[PBEsol] TiAl [P4/mmm], randomly placed Ti vacancies, 2.9 per 100 lattice sites, or 6% of the Ti sites: closest Ti···Ti contact = 2.74 Å, minimum Ti–Al nearest-neighbor distance = 2.73 Å, closest Al···Al contact = 2.73 Å